DFT results

crystal, symmetry, functional, remark, formation energy from the elements [eV per atom]
CdMg5S2Se2Te2, "P1, #1", PET-OMAD-S (machine-learned potential), -, -1.0
AgAuBa2O4, "C2/m, #12", OFR2, -, -1.5
AgP2Zr6, "P-62m, #189", PET-OMat-S (machine-learned potential), -, -0.6
HfZrTaN3, C2/c, DFT-LDA, -, -1.9
AlCaCl2F4In, "C2, #5", DFT (PBEsol), -, -2.7
AuRhS2, "R-3m, #166", r2SCAN meta-GGA, -, -0.5
CuSbSn, "F-43m, #216", r2SCAN+D3(BJ), doubtful: it includes the strain energy of another functional's geometry, 0.1
BeZn2, I4/mmm, r2SCAN meta-GGA, -, 0.2